Calculated properties

At the PBE0-D3(BJ)/SMD//B3LYP-D4 level, the aqueous cleavage of the Sc-N bond of ScF2(H2O)-NHSc(OH)2(H2O) (a cluster model of ScN) by HF2⁻ (3 further explicit waters, etchant at 1 mol/L, a path on which the metal first binds the new group) (remark: this method missed its lab check; the metal has fewer neighbors than in many solids, so may react far more easily than its film; the metal may hold too few waters; ωB97M-V's barriers on metals are below measured ones; forms with a further bridge, which can be much lower, were left out) shows a Gibbs energy barrier at 25 °C (largest rise from the reactants or any minimum reached first) of 35.7 kJ/mol and a log10 of the Eyring rate per bond in s⁻¹ (25 °C, 1 mol/L of etchant) of 6.5. According to ωB97M-V/C-PCM//B3LYP-D4, H₃PO₄-mediated Si–O bond scission in the SiO₂ model cluster Si(OH)₂F-OSi(OH)₃ in water (1 further explicit water, etchant at 1 mol/L, associative path) (remark: this method missed its lab check) has a Gibbs energy barrier at 25 °C (largest rise from the reactants or any minimum reached first) of 56.5 kJ/mol and a log10 of the Eyring rate per bond in s⁻¹ (25 °C, 1 mol/L of etchant) of 2.9.